First-principles data

Crystal	Symmetry	Functional	Remark	Highest optical phonon frequency at Γ [cm^-1]
Nb4Ru3Mo2	P-3m1	DFT (PBEsol)	without LO-TO splitting	234